Computed values

When a free-standing 2D crystal of ordered InSe0.5S0.5 (space group R3m, no. 160) (4 layers) is calculated with DFT-LDA, the calculated minimum direct energy gap is 0.771 eV.